Calculated properties

At the transition-state theory on HSE06-D3(BJ)//r²SCAN+rVV10 level, the reaction N-H* + MoO2Cl2 → N-MoO2Cl* + HCl (first ligand exchange) on AlN(101̄0) with NH₂ on every surface Al and H on every surface N, one per atom (0.93 nm² supercell) (remark: r2SCAN+rVV10 missed its lab check on barriers; a lower path may exist; the products lie above the transition state) shows a log10 k_ads→TS (k in s⁻¹) at 100 °C of 5.9, a log10 k_ads→TS (k in s⁻¹) at 200 °C of 7.4, a log10 k_ads→TS (k in s⁻¹) at 300 °C of 8.4 and a log10 k_ads→TS (k in s⁻¹) at 400 °C of 9.1.
At the transition-state theory on r²SCAN+rVV10 level, the reaction Ge (second layer) + Si (top layer) → Ge (top layer) + Si (second layer) (direct exchange between the top two layers; the two bonded atoms swap places directly, with no adatom or vacancy to help) on H-covered Si(001)-2×1, strained by +1.5% in its plane (2.44 nm² cell) (remark: not checked against measurements; a bare dimer is flat rather than buckled in some state; on this stretched face a flat dimer may be lower) shows a decadic logarithm of the kinetic constant for passing over the barrier, k in s⁻¹, at 400 °C of -12.6, a decadic logarithm of the kinetic constant for passing over the barrier, k in s⁻¹, at 600 °C of -6.4, a decadic logarithm of the kinetic constant for passing over the barrier, k in s⁻¹, at 800 °C of -2.4 and a decadic logarithm of the kinetic constant for passing over the barrier, k in s⁻¹, at 1000 °C of 0.2.
According to transition-state theory on rev-vdW-DF2//r²SCAN+rVV10, the reaction Si-H* + HfCl4 → Si-HfCl3* + HCl (ligand exchange on a hydrogen-ended surface) on 4H-SiC(0001), with one H on each top Si atom (0.98 nm² cell) (remark: not checked against measurements; on the hexagonally stacked one of this polytype's two terraces) has a log10 k_ads→TS (k in s⁻¹) at 300 °C of -11.2 and a log10 k_ads→TS (k in s⁻¹) at 400 °C of -7.7.
According to transition-state theory on rev-vdW-DF2//r²SCAN+rVV10, the etch step (*Si)SiCl3 + *Si-Cl → *Si-*Si + SiCl4(g), where the two that stay were already bonded before the step (SiCl4 leaving, with a neighbour's Cl; once the site has reacted with 2 HCl) on Si(111) with every top Si atom bearing a single Cl (1.15 nm² supercell) (remark: r2SCAN+rVV10 missed its lab check on barriers; includes the strain of a crowded layer) has a decimal logarithm of the rate constant for surmounting the barrier (s⁻¹) at T = 25 °C of 9.2, a decimal logarithm of the rate constant for surmounting the barrier (s⁻¹) at T = 250 °C of 11.2 and a decimal logarithm of the rate constant for surmounting the barrier (s⁻¹) at T = 600 °C of 12.2.
According to transition-state theory on rev-vdW-DF2//r²SCAN+rVV10, the reaction Ge-H* + AlMe3 → Ge-AlMe2* + CH4 (ligand exchange on a hydrogen-ended surface) on Ge(100)-(2×1)-H with singly H-terminated dimer atoms (1.28 nm² supercell) (remark: not checked against measurements) has a log10 k_ads→TS (k in s⁻¹) at 300 °C of 6.6 and a log10 k_ads→TS (k in s⁻¹) at 400 °C of 7.5.
According to transition-state theory on rev-vdW-DF2//r²SCAN+rVV10, the etch step *NbOF + *F → NbOF2(g) (the Nb is an adatom, and takes F from the terrace) on Nb(110) with 0.8×10¹⁴ cm⁻² F adsorbed on the terrace (1.23 nm² supercell) (remark: not checked against measurements; a higher saddle may lie on the way; the products lie above the transition state) has a decimal logarithm of the rate constant for surmounting the barrier (s⁻¹) at T = 25 °C of 2.7, a decimal logarithm of the rate constant for surmounting the barrier (s⁻¹) at T = 250 °C of 7.1 and a decimal logarithm of the rate constant for surmounting the barrier (s⁻¹) at T = 600 °C of 9.4.
According to transition-state theory on HSE06-D3(BJ)//r²SCAN+rVV10, the etch step (*O)3Si(OH) + HF(g) + HF(g) → (*O)3SiF + HF(g) + H2O(g) (HF replacing OH, with a second HF as the proton's relay) on silanol-terminated alpha-cristobalite SiO₂ (101) surface, 4.9 OH nm⁻², all single silanols (1.63 nm² supercell) (remark: r2SCAN+rVV10 missed its lab check on barriers; the products lie above the transition state) has a log10 k_ads→TS (s⁻¹) at 25 °C, adsorbed state as reactant of -3.0, a log10 k_ads→TS (s⁻¹) at 250 °C, adsorbed state as reactant of 3.2 and a log10 k_ads→TS (s⁻¹) at 600 °C, adsorbed state as reactant of 6.4.
At the transition-state theory on RPBE//r²SCAN+rVV10 level, the reaction Ru(dmbd)(CO)3 → Ru(dmbd)(CO)2* + CO* (dissociative adsorption; dmbd = 2,3-dimethylbutadiene) on Ru(0001) with an ordered (2×2) adlayer of hcp-site O at θ = 1/4 (1.01 nm² supercell) (remark: r2SCAN+rVV10 missed its lab check on barriers) shows a log10 k_ads→TS (k in s⁻¹) at 100 °C of 5.8, a log10 k_ads→TS (k in s⁻¹) at 200 °C of 7.5, a log10 k_ads→TS (k in s⁻¹) at 300 °C of 8.6 and a log10 k_ads→TS (k in s⁻¹) at 400 °C of 9.4.
According to transition-state theory on HSE06-D3(BJ)//r²SCAN+rVV10, the etch step *Ti + *OH + HBr(g) → *Ti-Br + H2O(g) (HBr turning OH into H2O, with its Br going to Ti; once the site has reacted with 1 HBr) on pristine tetragonal SrTiO₃(001) with TiO₂ termination (1.21 nm² supercell) (remark: not checked against measurements; a barrierless path may exist; the products lie above the transition state; the reference surface relaxed to a lower form) has a log10 k_ads→TS (s⁻¹) at 25 °C, adsorbed state as reactant of 7.8, a log10 k_ads→TS (s⁻¹) at 250 °C, adsorbed state as reactant of 10.0 and a log10 k_ads→TS (s⁻¹) at 600 °C, adsorbed state as reactant of 11.2.
At the transition-state theory on RPBE//r²SCAN+rVV10 level, the etch step *TiCl + *Cl → TiCl2(g) (the Ti is an adatom, and takes Cl from the terrace) on Ti(0001) with 0.8×10¹⁴ cm⁻² Cl adsorbed on the terrace (1.19 nm² supercell) (remark: not checked against measurements; its electronic state is in doubt; r2SCAN+rVV10's magnetism here may be an artefact; the products lie above the transition state; the saddle may be that of another motion) shows a decimal logarithm of the rate constant for surmounting the barrier (s⁻¹) at T = 25 °C of 9.5, a decimal logarithm of the rate constant for surmounting the barrier (s⁻¹) at T = 250 °C of 10.9 and a decimal logarithm of the rate constant for surmounting the barrier (s⁻¹) at T = 600 °C of 11.6.
At the transition-state theory on HSE06-D3(BJ)//r²SCAN+rVV10 with a ωB97M-V cluster correction level, the reaction NH2* + aniline → NHPh* + NH3 (surface group's replacement) on β-Si3N4(10-10) with 4.5 NH2 and 4.5 NH per nm² (1.32 nm² cell) (remark: not checked against measurements) shows a log10 surface reaction rate constant (s⁻¹, from the adsorbed state, 100 °C) of -11.1, a log10 surface reaction rate constant (s⁻¹, from the adsorbed state, 200 °C) of -6.0, a log10 surface reaction rate constant (s⁻¹, from the adsorbed state, 300 °C) of -2.7 and a log10 surface reaction rate constant (s⁻¹, from the adsorbed state, 400 °C) of -0.3.
According to transition-state theory on ωB97M-V//r²SCAN+rVV10, the reaction H* + H* → H2(g) (recombinative desorption) at neighbouring atoms of two dimers in one row (Si-H and Si-H) on H-covered Si(001)-(2×1) with one Sb atom as the other half of the first atom's dimer (Sb with no H attached, in-plane cell area 2.36 nm2) (remark: r2SCAN+rVV10 missed its lab check on barriers) has a decadic logarithm of the kinetic constant for passing over the barrier, k in s⁻¹, at 400 °C of -7.0, a decadic logarithm of the kinetic constant for passing over the barrier, k in s⁻¹, at 600 °C of -2.2, a decadic logarithm of the kinetic constant for passing over the barrier, k in s⁻¹, at 800 °C of 0.9 and a decadic logarithm of the kinetic constant for passing over the barrier, k in s⁻¹, at 1000 °C of 3.0.